DFT results

1. Ti2CuAl3 (R-3m): r2SCAN+D3(BJ) density of states N(E) averaged over approximately E_F ± 0.2 eV 0.459 states/eV per atom, near-E_F spin polarization -37.56 %, maximum local spin moment 0.793 μ_B
2. Mo4Al (I4/m): r2SCAN crystal density 8.847 g/cc, nearest-neighbor distance averaged over all atoms 2.663 Å, lattice parameter a 6.981 Å, c-axis length 3.164 Å, average distance from the Al site to its 14 nearest neighbors 2.904 Å